Computed values

## monoclinic HfO2 (P21/c), interstitial Co, net spin 2 μB at charge +1 and 1 μB at charge 0, in a metastable form at charge +1
DFT-HSE06 results
remark: such energies were too low in their lab check
vertical photoionization energy (electron release from charge 0): 2.51 eV

## diamond cubic Si (Fd-3m), interstitial Ge, net spin 0 μB at charge 0 and 1 μB at charge -1
DFT-HSE06 results
remark: one charge would lose its carrier to a band; such energies were too low in their lab check
vertical photoionization energy (electron release from charge -1): 0.05 eV
vertical emission energy if radiative (hole capture at charge -1): 1.09 eV

## gallium mononitride (GaN), As at the Ga position, spin-polarized, total moment 0 μB at charge state +2 and 1 μB at charge state +1
DD-r²SCAN results
remark: one charge is never the lowest (negative U); such values missed their lab check
vertical photoionization energy (electron release from charge +1): 2.18 eV
vertical emission energy if radiative (hole capture at charge +1): 1.51 eV

## monoclinic indium gallium zinc oxide (InGaZnO$_{4}$) (#10), Ag at the Ga position, cation-ordered structure, total magnetic moment 1 μB for q = -1 and 0 μB for q = -2
DFT-r2SCAN results
remark: one charge would lose its carrier to a band; such energies were too low in their lab check
vertical photoionization energy (electron release from charge -2): 0.87 eV
vertical emission energy if radiative (hole capture at charge -2): 0.92 eV

## monoclinic zirconium(IV) oxide, W at the Zr position, spin-polarized, total moment 2 μB at charge state 0 and 3 μB at charge state -1
HISS results
remark: such values missed their lab check
vertical photoionization energy (electron release from charge -1): 2.16 eV

## β-trisilicon tetranitride, As at the N position, 3-fold Si-coordinated N site, mean distance 1.74 Å, total magnetic moment 0 μB for q = 0 and 1 μB for q = -1
DFT-r2SCAN results
remark: one charge is never the lowest (negative U); such energies were too low in their lab check
vertical photoionization energy (electron release from charge -1): 2.30 eV
vertical emission energy if radiative (hole capture at charge -1): 2.69 eV